First-principles data

Formula; Symmetry; Theory; Result
Ca4Pd3Au; Pmm2; r²SCAN; "mean Bader charge on calcium atoms 1.36 e; mean Bader charge on palladium atoms -1.37 e; mean Bader charge on gold atoms -1.34 e"
CaCm(PO4)2; P-1; r²SCAN; "mean Bader charge on calcium atoms 1.68 e; average QTAIM charge on Cm 2.39 e; mean Bader charge on phosphorus atoms 3.88 e; mean Bader charge on oxygen atoms -1.48 e"
β-germanium diselenide; P21/c; r²SCAN+rVV10; "mean Bader charge on germanium atoms 1.02 e; mean Bader charge on selenium atoms -0.51 e"
Ba4Pd; C2/c; r²SCAN+rVV10; "mean Bader charge on barium atoms 0.45 e; mean Bader charge on palladium atoms -1.81 e"
Ti6RuGa3; P21/m; r²SCAN; "mean Bader charge on titanium atoms 0.96 e; mean Bader charge on ruthenium atoms -1.98 e; mean Bader charge on gallium atoms -1.26 e"
CaPdCuSi2; I-4m2; r²SCAN; "mean Bader charge on calcium atoms 1.40 e; mean Bader charge on palladium atoms -0.93 e; mean Bader charge on copper atoms -0.20 e; mean Bader charge on silicon atoms -0.14 e"
La4P2Se; R-3m; r²SCAN+rVV10; "mean Bader charge on lanthanum atoms 1.28 e; mean Bader charge on phosphorus atoms -1.85 e; mean Bader charge on selenium atoms -1.41 e"
HfRuRhZn; Pmmm; r²SCAN; "mean Bader charge on hafnium atoms 1.65 e; mean Bader charge on ruthenium atoms -0.89 e; mean Bader charge on rhodium atoms -0.99 e; mean Bader charge on zinc atoms 0.22 e"
Tl2SrCuBr5; Cmc21; r²SCAN+rVV10; "mean Bader charge on thallium atoms 0.69 e; mean Bader charge on strontium atoms 1.57 e; mean Bader charge on copper atoms 0.51 e; mean Bader charge on bromine atoms -0.69 e"
YAu3; Pm-3n; r²SCAN; "mean Bader charge on yttrium atoms 1.84 e; mean Bader charge on gold atoms -0.61 e"
NaCu2RuCl8; P-1; r²SCAN+U+rVV10; "mean Bader charge on sodium atoms 0.89 e; mean Bader charge on copper atoms 0.82 e; mean Bader charge on ruthenium atoms 1.42 e; mean Bader charge on chlorine atoms -0.49 e"
YZrCu3; Cmcm; r²SCAN; "mean Bader charge on yttrium atoms 1.67 e; mean Bader charge on zirconium atoms 1.30 e; mean Bader charge on copper atoms -0.99 e"
MgZn4Al; F-43m; r²SCAN; "mean Bader charge on magnesium atoms 1.58 e; mean Bader charge on zinc atoms -0.45 e; mean Bader charge on aluminum atoms 0.23 e"
Mg3Cu4Ge2; P-62m; r²SCAN; "mean Bader charge on magnesium atoms 1.60 e; mean Bader charge on copper atoms -0.46 e; mean Bader charge on germanium atoms -1.49 e"
Mg2Pd4AuBi; R-3m; r²SCAN; "mean Bader charge on magnesium atoms 1.61 e; mean Bader charge on palladium atoms -0.71 e; mean Bader charge on gold atoms -0.57 e; mean Bader charge on bismuth atoms 0.21 e"
NiRuSbO6; P-31c; r²SCAN+U; "mean Bader charge on nickel atoms 1.44 e; mean Bader charge on ruthenium atoms 2.11 e; mean Bader charge on antimony atoms 3.03 e; mean Bader charge on oxygen atoms -1.10 e"
Ca2Au3; Immm; r²SCAN; "mean Bader charge on calcium atoms 1.43 e; mean Bader charge on gold atoms -0.95 e"
K2PtTe2; Immm; r²SCAN+rVV10; "mean Bader charge on potassium atoms 0.79 e; mean Bader charge on platinum atoms -0.54 e; mean Bader charge on tellurium atoms -0.52 e"
rubidium tin trichloride; Pnma; r²SCAN+rVV10; "mean Bader charge on rubidium atoms 0.87 e; mean Bader charge on tin atoms 1.29 e; mean Bader charge on chlorine atoms -0.72 e"
La3CBr5; C2/c; r²SCAN+rVV10; "mean Bader charge on lanthanum atoms 1.85 e; mean Bader charge on carbon atoms -1.83 e; mean Bader charge on bromine atoms -0.74 e"
V2CoGa; P4/mmm; r²SCAN; "mean Bader charge on vanadium atoms 0.67 e; mean Bader charge on cobalt atoms -0.71 e; mean Bader charge on gallium atoms -0.64 e"
Rb2Ga2Si3O10; C2; r²SCAN; "mean Bader charge on rubidium atoms 0.90 e; mean Bader charge on gallium atoms 2.00 e; mean Bader charge on silicon atoms 3.32 e; mean Bader charge on oxygen atoms -1.58 e"
CsErNb6Br18; P-31c; r²SCAN+rVV10; "mean Bader charge on cesium atoms 0.90 e; mean Bader charge on erbium atoms 2.04 e; mean Bader charge on niobium atoms 1.23 e; mean Bader charge on bromine atoms -0.57 e"
LiPbGdSe3; C2/m; r²SCAN+rVV10; "mean Bader charge on lithium atoms 0.90 e; mean Bader charge on lead atoms 1.03 e; mean Bader charge on gadolinium atoms 1.84 e; mean Bader charge on selenium atoms -1.25 e"
Zr5TaFe4; P4/mmm; r²SCAN; "mean Bader charge on zirconium atoms 1.16 e; mean Bader charge on tantalum atoms -0.84 e; mean Bader charge on iron atoms -1.23 e"
NaRh2GeAs; I4mm; r²SCAN; "mean Bader charge on sodium atoms 0.84 e; mean Bader charge on rhodium atoms -0.40 e; mean Bader charge on germanium atoms 0.17 e; mean Bader charge on arsenic atoms -0.22 e"
Ho4FeGa12; Im-3m; r²SCAN; "mean Bader charge on holmium atoms 1.43 e; mean Bader charge on iron atoms -0.11 e; mean Bader charge on gallium atoms -0.47 e"
PaOBr; R-3m; r²SCAN+rVV10; "mean Bader charge on protactinium atoms 2.07 e; mean Bader charge on oxygen atoms -1.41 e; mean Bader charge on bromine atoms -0.67 e"
Y4BiPTe2; P2/m; r²SCAN+rVV10; "mean Bader charge on yttrium atoms 1.71 e; mean Bader charge on bismuth atoms -1.77 e; mean Bader charge on phosphorus atoms -2.14 e; mean Bader charge on tellurium atoms -1.47 e"
Zr3RhPd2Zn3; P-62m; r²SCAN; "mean Bader charge on zirconium atoms 1.59 e; mean Bader charge on rhodium atoms -1.10 e; mean Bader charge on palladium atoms -1.53 e; mean Bader charge on zinc atoms -0.21 e"
Y5Rh2Ag; I4/mcm; r²SCAN; "mean Bader charge on yttrium atoms 1.38 e; mean Bader charge on rhodium atoms -2.38 e; mean Bader charge on silver atoms -2.13 e"
CuNiSe2; Pc; r²SCAN; "mean Bader charge on copper atoms 0.48 e; mean Bader charge on nickel atoms 0.46 e; mean Bader charge on selenium atoms -0.47 e"